DFT results

r2SCAN+rVV10 gives the band of the C-O stretch of CO bonded to Mo (the higher in wavenumber of 2 such; one mode per cell) at the reacting site after the step Mo(CO)6 → Mo(CO)5* + CO on (101)-oriented alpha-cristobalite SiO$_2$ with 4.9 Q3 Si-OH surface sites per nm² (1.6 nm² cell) (remark: the product may have lower forms) an avg. bond length (stretching bonds) of 1.148 Å and a longitudinal interatomic force constant (Cartesian IFC) of the bond of 101.3 eV/Å². r2SCAN+rVV10 gives the band of the antisymmetric C-H stretch of CH3 bonded to Si (6 modes per cell) at the reacting site after the step Si-H* + SiMe3(NMe2) → Si-SiMe3* + HNMe2 on Si(111):H with one H on every atop site (1.2 nm² cell) (remark: the product may have lower forms) an avg. bond length (stretching bonds) of 1.093 Å and a longitudinal interatomic force constant (Cartesian IFC) of the bond of 30.3 eV/Å².